Simulation summary

## Ca$_2$ZrMnO$_6$ (Fm-3m)
SCAN results
remark: not the ground state
magnetic moment: 0.30 μ_B/atom

## ScPtAgIn (F-43m)
DFT (PBEsol) results
remark: doubtful: two programs disagree under PBEsol
electrical resistivity at 300 K: 25.0 μΩ·cm

## CuIn$_3$Sb$_2$Te$_2$ (P-4m2), -1% uniaxial strain along [100]
r2SCAN meta-GGA results
remark: without LO-TO splitting
highest Γ-point phonon frequency: 186 1/cm

## VPbO$_2$ (R-3m), -2% uniaxial strain along [11-20]
PBEsol+DMFT results
maximum long-time d-shell magnetic moment in the paramagnetic phase: 1.949 μ_B
max. d-shell μ$_{inst}$: 2.166 μ_B